{"compound": "ZrIr2Pd", "space_group": "P4/mmm", "system": "W substituting for Zr, 1 in 8", "method": "HSE", "density of states N(E) averaged over approximately E_F ± 0.4 eV [states/eV per atom]": 0.493}
{"compound": "TiNbC", "space_group": "R3m", "method": "GGA-PBEsol", "density of states N(E) averaged over approximately E_F ± 0.4 eV [states/eV per atom]": 0.724}
{"compound": "MoRu5", "space_group": "P-6m2", "method": "BLYP", "density of states N(E) averaged over approximately E_F ± 0.4 eV [states/eV per atom]": 0.950}
{"compound": "MnIr8", "space_group": "I4/mmm", "system": "iron substitutional on iridium (next to 10 Ir and 2 Mn), 1 in 24", "method": "HSE", "density of states N(E) averaged over approximately E_F ± 0.4 eV [states/eV per atom]": 0.575, "DOS spin polarization near E_F [%]": 12.77, "largest local spin magnetic moment μ_spin [Bohr magnetons]": 3.827}
{"compound": "Ti2NiZn5", "space_group": "I4/mmm", "system": "neutral Ni-on-Ti antisite, 32-atom cell", "method": "HSE", "density of states N(E) averaged over approximately E_F ± 0.4 eV [states/eV per atom]": 0.353, "DOS spin polarization near E_F [%]": 2.69, "total magnetization of the cell [Bohr magnetons]": 4.527, "largest local spin magnetic moment μ_spin [Bohr magnetons]": 0.983}
{"compound": "Zr2MoSi6", "space_group": "C222", "system": "neutral Zr vacancy, 36-atom cell", "method": "r²SCAN+SOC", "density of states N(E) averaged over approximately E_F ± 0.4 eV [states/eV per atom]": 0.321}
{"compound": "NbNiSi2", "space_group": "P4/nmm", "method": "r²SCAN", "density of states N(E) averaged over approximately E_F ± 0.4 eV [states/eV per atom]": 0.443, "DOS spin polarization near E_F [%]": -20.00, "largest local spin magnetic moment μ_spin [Bohr magnetons]": 0.401}
{"compound": "ZrNi6Al", "space_group": "P4/mmm", "system": "Cu substituting for Ni (next to 4 Al and 8 Ni), 1 in 24", "method": "r²SCAN", "density of states N(E) averaged over approximately E_F ± 0.4 eV [states/eV per atom]": 0.612}
{"compound": "Au4AgGa", "space_group": "P2/m", "method": "GAM", "density of states N(E) averaged over approximately E_F ± 0.4 eV [states/eV per atom]": 0.283}
{"compound": "HfTi5N5", "space_group": "P-1", "system": "oxygen substitutional on nitrogen (site 1 of 3), 1 in 15", "method": "r²SCAN", "density of states N(E) averaged over approximately E_F ± 0.4 eV [states/eV per atom]": 0.467}
{"compound": "Y3Zr3TaN8", "space_group": "R-3m", "method": "GGA-PBEsol", "density of states N(E) averaged over approximately E_F ± 0.4 eV [states/eV per atom]": 0.178}
{"compound": "La3Ir3Ga2", "space_group": "P21/m", "method": "SOGGA", "density of states N(E) averaged over approximately E_F ± 0.4 eV [states/eV per atom]": 0.652}
{"compound": "Pt2Ge", "space_group": "P31m", "system": "titanium substitutional on germanium (site 1 of 2), 1 in 9", "method": "r²SCAN", "density of states N(E) averaged over approximately E_F ± 0.4 eV [states/eV per atom]": 0.257}
{"compound": "Y5ScAl4", "space_group": "P4/mmm", "system": "neutral missing scandium atom, 40-atom cell", "method": "r²SCAN", "density of states N(E) averaged over approximately E_F ± 0.4 eV [states/eV per atom]": 0.667}
{"compound": "InGa4PSb4", "space_group": "R3m", "system": "neutral Ga interstitial, 30-atom cell", "method": "r²SCAN-L", "density of states N(E) averaged over approximately E_F ± 0.4 eV [states/eV per atom]": 0.174}
{"compound": "Ca4GaSb", "space_group": "P4/mmm", "system": "neutral gallium antisite on the antimony site, 24-atom cell", "method": "r²SCAN", "density of states N(E) averaged over approximately E_F ± 0.4 eV [states/eV per atom]": 0.612}
{"compound": "InMnTiS3", "space_group": "Cmcm", "system": "neutral missing indium atom, 36-atom cell", "method": "HSE", "remark": "not the ground state", "density of states N(E) averaged over approximately E_F ± 0.4 eV [states/eV per atom]": 0.220, "DOS spin polarization near E_F [%]": -45.13, "total magnetization of the cell [Bohr magnetons]": 23.27, "largest local spin magnetic moment μ_spin [Bohr magnetons]": 3.962}
{"compound": "ordered W0.75Mo0.25N", "space_group": "Pmn2_1", "method": "r²SCAN", "density of states N(E) averaged over approximately E_F ± 0.4 eV [states/eV per atom]": 0.519}
{"compound": "La2ScZrAs4", "space_group": "P2/m", "method": "r²SCAN", "density of states N(E) averaged over approximately E_F ± 0.4 eV [states/eV per atom]": 0.280}
{"compound": "Mn5Si", "space_group": "P-62m", "system": "neutral silicon antisite on the manganese site (next to 10 Mn and 2 Si), 36-atom cell", "method": "GGA-PBEsol", "density of states N(E) averaged over approximately E_F ± 0.4 eV [states/eV per atom]": 1.063}
{"compound": "La6AlBi", "space_group": "P4/mmm", "system": "neutral missing lanthanum atom (next to 4 Bi and 8 La), 32-atom cell", "method": "r²SCAN", "density of states N(E) averaged over approximately E_F ± 0.4 eV [states/eV per atom]": 1.205}
{"compound": "ThBrCl", "space_group": "P21/m", "system": "I substituting for Br, 1 in 8", "method": "r²SCAN+D3(BJ)", "density of states N(E) averaged over approximately E_F ± 0.4 eV [states/eV per atom]": 0.439}
{"compound": "Sc2Pt4ZnSi3", "space_group": "P-4m2", "system": "neutral platinum self-interstitial, 30-atom cell", "method": "r²SCAN", "density of states N(E) averaged over approximately E_F ± 0.4 eV [states/eV per atom]": 0.528}
{"compound": "Ag3AsO4", "space_group": "P-43n", "system": "Ti substituting for As, 1 in 4", "method": "HSE", "density of states N(E) averaged over approximately E_F ± 0.4 eV [states/eV per atom]": 0.345}